* Ti3VC2As2 (P3m1): DFT-r2SCAN mean atomic volume 12.9 Å3/atom
* RbKMgH4 (I4mm): r2SCAN+D3(BJ) ΔH_f -0.37 eV atom⁻¹
* PdCu4Sb (F-43m, cubic), at 4 GPa: DFT-PBEsol lowest optical phonon frequency at Γ (imaginary shown as negative) 41.99 cm-1
* Al3BN4 (P-43m, cubic), +1% biaxial strain in the (110) plane: MS0 mean atomic volume 9.3 Å3/atom
* LiO8 (Cm, monoclinic): DFT-r2SCAN near-Fermi-level density of states (DOS, window half-width ≈ 0.2 eV) 0.276 states/eV per atom
* PtNiGe2Si2 (R-3m, rhombohedral): HISS mean atomic volume 15.3 Å3/atom
* ordered Mg0.6Hg0.4Se0.6Te0.4 (Cm, monoclinic): WC (remark: doubtful: it includes the strain energy of another functional's geometry) ΔH_f -0.72 eV atom⁻¹
* ScBrI2 (C2/m): DFT (LDA) mean atomic volume 32.4 Å3/atom
* ZrV3Ru4 (P4/mmm, tetragonal): DFT-r2SCAN (remark: doubtful) mean atomic volume 14.6 Å3/atom
* Zn2ScIn3O8 (R-3m, rhombohedral): SG4 mean atomic volume 12.5 Å3/atom
* LuSeF (P-6m2, hexagonal): DFT-r2SCAN E − E(P4/nmm) 2.09 meV per atom
* MgSbO2F (P21/m, monoclinic): MS-PBEl (remark: doubtful: it includes the strain energy of another functional's geometry) ΔH_f -2.15 eV atom⁻¹